DFT (PBEsol) run on V2Rh [C2/m, #12] finished: density of states within about 0.4 eV of the Fermi level = 1.050 states/eV per atom, shear modulus (Hill average) = 81.81 GPa, Young's modulus (Hill average) = 219.5 GPa, Poisson's ratio (Hill average) = 0.342, longitudinal speed of sound in a polycrystal = 6.274 km/s, transverse speed of sound in a polycrystal = 3.077 km/s
WC run on Ga2GeTe [R-3m, #166] finished: density of states within about 0.4 eV of the Fermi level = 0.467 states/eV per atom
TASK run on ordered Nb2Se1.5S1.5 [Pm, #6], 1:1 superlattice (remark: doubtful: the cell's symmetry or starting geometry may have kept it from a lower structure) finished: density of states within about 0.4 eV of the Fermi level = 0.429 states/eV per atom
rSCAN run on TaMoC2 [P-6m2, #187], 1:1 superlattice finished: density of states within about 0.4 eV of the Fermi level = 0.500 states/eV per atom